- chd adsorbed on Ru(0001) precovered with 1.3 PhEt per nm², 1.59 nm² cell, PhEt: ethylbenzene, chd: 1,3-cyclohexadiene: optB88-vdW//rev-vdW-DF2 (remark: the same calculation in rev-vdW-DF2 missed its lab check on clean surfaces; the clean surface's cell may differ in width) adsorption energy difference from the bare surface (positive if weaker) 0.37 eV
- SiHCl3* on iPr-DAD-precovered Si-terminated CoSi2(111) (0.7 iPr-DAD per nm²), 1.49 nm² cell, iPr-dad: 1,4-diisopropyl-1,4-diazabutadiene: optB88-vdW//rev-vdW-DF2 (remark: the same calculation in rev-vdW-DF2 missed its lab check on clean surfaces; the clean surface's cell may differ in width) adsorption energy difference from the bare surface (positive if weaker) -0.14 eV
- H2(ads) on (Al,Sc)-terminated Al3Sc(111) with I preadsorbed at 6.0 nm⁻², surface cell area 1.16 nm²: r2SCAN+rVV10//rev-vdW-DF2 (remark: the same calculation in rev-vdW-DF2 missed its lab check on clean surfaces; it binds differently on the clean surface) adsorption energy difference from the bare surface (positive if weaker) 0.26 eV
- AlH(CH3)2 on Al3Ti(110) with Al termination and an Cl precoverage of 10.0 per nm², surface cell area 1.4 nm²: optB88-vdW//rev-vdW-DF2 (remark: the same calculation in rev-vdW-DF2 missed its lab check on clean surfaces; the surface itself rearranges; an adsorbed state may be short-lived; the layer has a lower arrangement that the search missed; may include a further rebuilding of the surface; it binds differently on the clean surface) adsorption energy difference from the bare surface (positive if weaker) -0.18 eV
- adsorbed CH3 on the Si-terminated tetragonal-phase MoSi2(112) slab with a preadsorbed (CH3)3CN coverage of 2.4 nm⁻², surface cell area 1.65 nm²: rev-vdW-DF2 (remark: this method missed its lab check on clean surfaces; the clean surface's cell may differ in width) adsorption energy difference from the bare surface (positive if weaker) 0.34 eV
- NbCl5 adsorbed on Si-terminated NbSi2(10-12) precovered with 6.5 CH3 per nm², 1.53 nm² cell: r2SCAN+rVV10//rev-vdW-DF2 (remark: the same calculation in rev-vdW-DF2 missed its lab check on clean surfaces; the surface itself rearranges; includes a transfer of charge that depends on the cell, and is probably overstated; it may split as it lands; may include a further rebuilding of the surface; the clean surface was searched harder than the layer; it binds differently on the clean surface) adsorption energy difference from the bare surface (positive if weaker) 1.55 eV
- adsorbed H atom on Mo(110) in the presence of preadsorbed ethylcyclopentadienyl (2.3 nm⁻²), surface cell area 1.75 nm²: r2SCAN+rVV10//rev-vdW-DF2 (remark: the same calculation in rev-vdW-DF2 missed its lab check on clean surfaces; the clean surface's cell may differ in width) adsorption energy difference from the bare surface (positive if weaker) -0.06 eV
- MoO2Cl* on Si-terminated Mo3Si(110) precovered with 17.7 Si*/nm², surface cell area 1.35 nm²: RPBE//rev-vdW-DF2 (remark: the same calculation in rev-vdW-DF2 missed its lab check on clean surfaces; the search may have missed a lower arrangement of the layer; the clean surface was searched harder than the layer) adsorption energy difference from the bare surface (positive if weaker) 0.65 eV